| formula | case | functional | shortest bond from adsorbate C to surface Ir [Å] | longest C-C bond length within the adsorbate [Å] | C-H bond length within the adsorbate [Å] |
|---|---|---|---|---|---|
| O-precovered Ir(111) (3.9 O per nm²) with adsorbed CCHCHC | 1.03 nm² cell | rev-vdW-DF2 | 2.00 | 1.48 | 1.09 |